DFT results

clean W(110), reaction Mo(cht)(CO)3 → C10H7MoO3* + H* (by C-H scission; Mo(cht)(CO)3 = tricarbonyl(cycloheptatriene)molybdenum) at a full inhibitor layer of aniline (bound by aniline → C6H6N* + ½ H2; 2.7 per nm²), less one molecule per cell,, surface cell area 1.48 nm² | r²SCAN+rVV10 (remark: not checked against measurements) | apparent barrier (transition state vs. separated reactants) -0.94 eV | energy barrier with respect to the adsorbed state 0.46 eV | ΔE<sub>TS</sub> = E<sub>TS</sub>(with inhibitor) − E<sub>TS</sub>(without inhibitor), best site on each surface 5.17 eV | ΔE, separated reactants → adsorbed products -2.08 eV
amorphous WO<sub>3</sub> surface bearing 4.1 OH groups per square nanometer, a model of the native oxide on W metal, reaction C5H13O3Si* + H* → C5H14O3Si at a full inhibitor layer of trimethoxy(propyl)silane (bound by Si(nPr)(OMe)3 + H* → SiC5H13O2* + CH4O; 2.0 per nm²), surface cell area 1.46 nm² | rev-vdW-DF2//r²SCAN+rVV10 (remark: r2SCAN+rVV10 missed its lab check on layers' densities and losses; one patch of a glass that a learned potential made; the reference surface relaxed to a lower form) | kinetic barrier 1.82 eV | energy of reaction to the adsorbed products 0.60 eV
a-HfO<sub>2</sub> (6.7 OH/nm²), tetrakis(dimethylamido)molybdenum adsorbed, surface cell area 1.19 nm² | r²SCAN+rVV10 (remark: a structure isn't fully relaxed; one patch of a glass that a learned potential made) | harmonic-limit adsorption entropy at 250 °C, 1 bar -295 J/(mol K)
a-SiO<sub>2</sub> (4.1 OH/nm²), reaction O-[C5H10F3Si]* + Ru(EtCp)2 → O-Ru(EtCp)* + [C5H10F3Si]EtCp (Ru(EtCp)2 = bis(ethylcyclopentadienyl)ruthenium) at a full inhibitor layer of (dimethylamino)dimethyl(3,3,3-trifluoropropyl)silane (bound by SiMe2(C2H4CF3)(NMe2) + H* → SiC5H10F3* + C2H7N; 2.1 per nm²), surface cell area 1.45 nm² | HSE06-D3(BJ)//r²SCAN+rVV10 (remark: not checked against measurements; one patch of a glass that a learned potential made; the slab has a lower form) | ΔE, separated reactants → adsorbed products 2.78 eV | ΔE<sub>rxn</sub> (separated reactants → separated products) 3.77 eV
clean distorted cubic-phase TaN(100), reaction Ru(EtCp)2 → C14H17Ru* + H* (by C-H scission, on the surface's metal atoms; Ru(EtCp)2 = bis(ethylcyclopentadienyl)ruthenium), surface cell area 1.54 nm² | r²SCAN+rVV10 (remark: a structure isn't fully relaxed; the ideal slab's distortion is peculiar to this cell) | Bader charge of the reacting C atom at the transition state -0.31 e | Bader charge of the reacting H atom at the transition state -0.07 e
Cu<sub>2</sub>O(100) with 5.6 bridging OH per nm² (a model of copper's native oxide), carrying the product of O-H* + MoOCl<sub>4</sub> → O-MoOCl<sub>3</sub>* + HCl, reaction MoOCl3* + H2 → MoHCl3(OH)*, 1.43 nm² supercell, gas pressure 10 Pa | transition-state theory on r²SCAN+rVV10 (remark: not checked against measurements; the precursor's own reaction is doubtful; with estimated vibrations) | log10 A (s⁻¹), reaction from the adsorbed state, 250 °C 9.7 | log k (base 10, k in s⁻¹) for the surface reaction from the adsorbed state at 250 °C -5.0
Ge(100)-2×1:H, with a single H on every dimer atom, reaction Ge-H* + HfCl4 → Ge-Cl* + HfHCl3, 1.28 nm² supercell, gas pressure 10 Pa | transition-state theory on HSE06-D3(BJ)//r²SCAN+rVV10 (remark: r2SCAN+rVV10 missed its lab check on sticking probabilities) | Arrhenius activation energy at 250 °C, relative to the adsorbed state 1.23 eV | log k (base 10, k in s⁻¹) for the surface reaction from the adsorbed state at 250 °C 0.4 | log10 k<sub>r</sub> (reverse reaction, k<sub>r</sub> in s⁻¹) at 250 °C 10.8 | log10 of the reaction probability per surface collision at 250 °C -10.8
clean Ru(0001), reaction HfCl4 → HfCl3* + Cl* at a full inhibitor layer of butylsilane (bound by SiH3(nBu) → SiC4H10* + H2; 6.3 per nm²), 1.57 nm² supercell, gas pressure 10 Pa | transition-state theory on r²SCAN+rVV10 (remark: not checked against measurements; from a constrained structure, not a true saddle; the inhibitors move aside, over an unknown barrier; the reference layer relaxed to a lower form; with estimated vibrations) | Arrhenius activation energy at 250 °C, relative to the adsorbed state 4.72 eV | log10 A (s⁻¹), reaction from the adsorbed state, 250 °C 12.0 | log k (base 10, k in s⁻¹) for the surface reaction from the adsorbed state at 250 °C -33.5 | log10 of the reaction probability per surface collision at 250 °C -47.6
bare Pt(111), reaction Ru(acac)2(CO)2 → C12H13O6Ru* + H* (by C-H scission; Ru(acac)2(CO)2 = bis(acetylacetonato)dicarbonylruthenium), 1.67 nm² cell | rev-vdW-DF2//r²SCAN+rVV10 (remark: r2SCAN+rVV10 missed its lab check on barriers; its electronic state is in doubt) | apparent barrier (transition state vs. separated reactants) -1.45 eV
a-Al<sub>2</sub>O<sub>3</sub> with 7.2 F/nm², reaction [C6H7N]* + MoCl5 → [C6H7N]·MoCl5 at a full inhibitor layer of aniline (bound by aniline → aniline*; 0.9 per nm²), 1.11 nm² supercell, gas pressure 10 Pa | transition-state theory on optB88-vdW//r²SCAN+rVV10 (remark: not checked against measurements; one patch of a glass that a learned potential made; the slab has a lower form; with estimated vibrations) | log10(r<sub>net</sub> / s⁻¹) per site at 250 °C, competing reactions neglected -5.1 | log10(r<sub>net</sub> / s⁻¹) per site at 400 °C, competing reactions neglected -3.5 | log10(r<sub>net</sub> / s⁻¹) per site at 550 °C, competing reactions neglected -3.1
Mo(110) with a (2×1) overlayer of 0.5 ML O in threefold hollow sites, MoCl5 adsorbed on a full inhibitor layer of (dimethylamino)trimethylsilane (bound by SiMe3(NMe2) → SiC3H9* + C2H6N*; 1.1 per nm²), less one molecule per cell,, surface cell area 1.82 nm² | transition-state theory on rev-vdW-DF2//r²SCAN+rVV10 (remark: not checked against measurements; with estimated vibrations) | Arrhenius activation energy E<sub>a</sub>,des for desorption of the intact molecule, T = 400 °C 2.15 eV | common logarithm of k<sub>des</sub> in s⁻¹ for the molecularly adsorbed species leaving intact at 250 °C -3.1 | common logarithm of k<sub>des</sub> in s⁻¹ for the molecularly adsorbed species leaving intact at 400 °C 1.6 | common logarithm of k<sub>des</sub> in s⁻¹ for the molecularly adsorbed species leaving intact at 550 °C 4.5
model of the native oxide film on cobalt, wurtzite CoO(0001) with bridging OH at a surface density of 5.7 nm⁻², reaction O-H* + HfCl4 → O-HfCl3* + HCl at a full inhibitor layer of (dimethylamino)trimethylsilane (bound by SiMe3(NMe2) + H* → SiC3H9* + C2H7N; 2.8 per nm²), surface cell area 1.40 nm² | r²SCAN+rVV10 (remark: not checked against measurements; from a constrained structure, not a true saddle; the inhibitors move aside, over an unknown barrier; the top may be a constrained point on the way into the layer) | apparent barrier (transition state vs. separated reactants) 0.97 eV | ΔE<sub>TS</sub> = E<sub>TS</sub>(with inhibitor) − E<sub>TS</sub>(without inhibitor), best site on each surface 3.49 eV
pristine TiN(100), reaction Ru(cymene)(chd) → Ru(chd)* + cymene* (Ru(cymene)(chd) = (1,3-cyclohexadiene)(p-cymene)ruthenium) at a full inhibitor layer of butanethiol (bound by BuSH → C4H9S* + ½ H2; 5.6 per nm²), less one molecule per cell,, surface cell area 1.78 nm² | rev-vdW-DF2//r²SCAN+rVV10 (remark: not checked against measurements; a surface atom is drawn up, over an unknown barrier; from a constrained structure, not a true saddle; its electronic state is in doubt; the reference layer relaxed to a lower form) | apparent barrier (transition state vs. separated reactants) 6.51 eV | energy barrier with respect to the adsorbed state 7.12 eV | ΔE<sub>TS</sub> = E<sub>TS</sub>(with inhibitor) − E<sub>TS</sub>(without inhibitor), best site on each surface 6.49 eV
bare Cu(111), H2 adsorbed on a full inhibitor layer of 1,3-dimethylimidazol-2-ylidene (bound by IMe → C5H7N2* + ½ H2; 3.4 per nm²), 1.48 nm² cell | rev-vdW-DF2//r²SCAN+rVV10 (remark: r2SCAN+rVV10 missed its lab check on layers' densities and losses) | adsorption energy for molecular (undissociated) adsorption, negative if favourable -0.06 eV
Si0.5Ge0.5(100)-(2×1), with one H on each dimer atom, reaction Si-H* + SiCl4 → Si-Cl* + SiHCl3, 1.22 nm² cell | optB88-vdW//r²SCAN+rVV10 (remark: r2SCAN+rVV10 missed its lab check on barriers; one random arrangement of the alloy) | energy barrier with respect to the adsorbed state 1.50 eV | apparent barrier (transition state vs. separated reactants) 1.07 eV
a-Si<sub>3</sub>N<sub>4</sub> with 4.3 NH<sub>2</sub>/nm² and 4.3 NH/nm², reaction N-H* + Ru(EtCp)2 → N-Ru(EtCp)* + EtCpH (Ru(EtCp)2 = bis(ethylcyclopentadienyl)ruthenium) at a full inhibitor layer of 1,2-ethanedithiol (bound by ethanedithiol + NH2* → C2H5S2* + NH3; 3.4 per nm²), less one molecule per cell,, 1.16 nm² supercell, gas pressure 10 Pa | transition-state theory on rev-vdW-DF2//r²SCAN+rVV10 (remark: not checked against measurements; a lower path may exist; an unconfirmed saddle; its edge-sharing tetrahedra may be unusually reactive; one patch of a glass that a learned potential made; the reference layer relaxed to a lower form; the slab has a lower form; with estimated vibrations) | log k (base 10, k in s⁻¹) for the surface reaction from the adsorbed state at 250 °C -14.1